Computed values

Formula & Symmetry & Method & Intensity reflection coefficient at 450 nm [%] & Intensity reflection coefficient at 550 nm [%] & Intensity reflection coefficient at 633 nm [%] & Intensity reflection coefficient at 650 nm [%] \\
\hline
tetragonal La₁₅Mg₄In & P4/mmm, tetragonal & DFT-r2SCAN & 65 & 72 & 72 & 72 \\
tetragonal Y₂NbPt₉ & P4/mmm, tetragonal & DFT-r2SCAN & 60 & 60 & 59 & 59 \\
orthorhombic La₂Ni₄Ga₃ & Cmce, orthorhombic & DFT-r2SCAN & 50 & 54 & 57 & 56 \\
rhombohedral BaY(BO₃)₂ & R3̄, rhombohedral & DFT-r2SCAN & 5 & 3 & 3 & 4 \\
tetragonal Sc₂NiAg & P4/mmm, tetragonal & DFT-r2SCAN & 37 & 40 & 37 & 38 \\
monoclinic Sr₃Zn₄Al₂ & C2/m, monoclinic & DFT-r2SCAN & 55 & 64 & 65 & 65 \\
cubic ScFeRhIr & F4̄3m, cubic & DFT-r2SCAN & 55 & 54 & 57 & 58 \\
VMoIrPt & Pmmm & DFT-r2SCAN & 62 & 63 & 64 & 63 \\